Calculated properties

DFT-r2SCAN gives Fe2CoRuSb8 (P2/m) a states at the Fermi level per eV per atom of its element (Fe 3d) of 0.23, a states at the Fermi level per eV per atom of its element (Co 3d) of 0.15, a states at the Fermi level per eV per atom of its element (Ru 4d) of 0.14, a states at the Fermi level per eV per atom of its element (Sb 5s) of 0.009 and a states at the Fermi level per eV per atom of its element (Sb 5p) of 0.088.

DFT-r2SCAN gives Ca3PdPt6B2 (R-3m, rhombohedral) a reflectance (450 nm) of 51 %, a reflectance (550 nm) of 55 %, a reflectance (633 nm) of 64 % and a reflectance (650 nm) of 65 %.

DFT-r2SCAN predicts that ZrNiPtZn (I-4m2, tetragonal) has a states at the Fermi level per eV per atom of its element (Zr 4d) of 0.47, a states at the Fermi level per eV per atom of its element (Ni 3d) of 0.38, a states at the Fermi level per eV per atom of its element (Pt 5d) of 0.14 and a states at the Fermi level per eV per atom of its element (Zn 3d) of 0.008.

DFT-r2SCAN gives VSb(SeO3)4 (P21/c, monoclinic) a hole mass (along b) of 8.6 m_e, a hole mass (along c) of 8.9 m_e and a hole mass (along a) of 35 m_e.

DFT-r2SCAN gives Na5CuO2Se (P4/mmm, tetragonal) a bulk modulus of 40 GPa.

r2SCAN+U gives double perovskite Ca2FeIrO6 a bulk modulus of 176 GPa.

DFT-r2SCAN predicts that Mo2Mn3Si (P63/mmc, hexagonal) has a field gradient Vzz (Mo) of -5.28 ×10²¹ V/m², a field gradient's asymmetry (Mo) of 0.20, a quadrupole coupling size (Mo) of 2.81 MHz, a highest NQR line (Mo) of 0.836 MHz, a field gradient Vzz (Mn) of -2.43 ×10²¹ V/m² and a field gradient's asymmetry (Mn) of 0.49.

DFT-r2SCAN predicts that CmSiBO5 (P31, trigonal) has an energy above hull of 0.0 meV/atom, a cohesive energy of 6.75 eV/atom, a density of 6.87 g/cm³, a net moment of 2.33 μB per formula unit and a formation energy with spin-orbit coupling of -3.133 eV/atom.